Computed values

| Compound | Symmetry | Functional | Magnetic moment [Bohr magnetons per atom] |
|---|---|---|---|
| VFe4Pd | F-43m | DFT (r2SCAN) | 1.36 |
| monoclinic Ra₂UAmO₆ | C2/m | r²SCAN+U | 0.00 |
| monoclinic VPd₆Au₃ | P2₁/m | DFT (r2SCAN) | 0.16 |
| V2Fe3Ru3 | R3m | DFT (r2SCAN) | 1.21 |
| triclinic SrMgCr(PO₄)₂ | P1̄ | r²SCAN+U | 0.00 |
| cubic Cs₂AgAmCl₆ | Fm3̄m | r²SCAN+rVV10 | 0.00 |
| tetragonal NaGdRe₄O₁₆·4H₂O | P4̄n2 | DFT (r2SCAN) | 0.21 |
| orthorhombic Sc₂FeC₂ | Pnma | DFT (r2SCAN) | 0.11 |
| monoclinic CaY₂Co | C2/m | DFT (r2SCAN) | 0.00 |
| orthorhombic HfCr₂ | Cmcm | DFT (r2SCAN) | 0.02 |
| TlHgRu2O8 | C2/m | DFT (r2SCAN) | 0.00 |
| V4MoMn | P-3m1 | DFT (r2SCAN) | 0.00 |